Calculated properties

According to vdW-DF-cx, La<sub>4</sub>Se<sub>3</sub>S<sub>5</sub> (P1) (remark: doubtful: it includes the strain energy of another functional's geometry) has a mixing enthalpy with respect to P21/c LaSe<sub>2</sub> and P21/c LaS<sub>2</sub> of 11.39 meV/atom.